crystal	space group	case	functional	defect formation energy of the +1 charge state for EF at the valence band edge [eV]	defect formation energy of the 0 charge state for EF at the valence band edge [eV]	defect formation energy of the -1 charge state for EF at the valence band edge [eV]
K8At5Br3	R-3m	H at an interstitial site (H_i), in the growth that favours it most	r2SCAN+rVV10 with HSE06 band edges	0.76	2.71	4.96